Simulation summary

| Crystal | Symmetry | System | Theory | Density of states within about 0.2 eV of the Fermi energy [states/eV per atom] |
|---|---|---|---|---|
| Mg2Y2LuIn | P-3m1 | -0.75% biaxial strain in the (0001) plane | rev-vdW-DF2 | 0.853 |